anatase hafnium dioxide in I4_1/amd, No. 141
functional: PBE
total energy with respect to the Pca21 structure: -34.59 meV/atom